First-principles data

TiCuGa2 (Cmcm)
functional: PET-MAD-S 1.6 (machine-learned potential)
lowest zone-center optical phonon frequency (negative if imaginary): 80.60 cm-1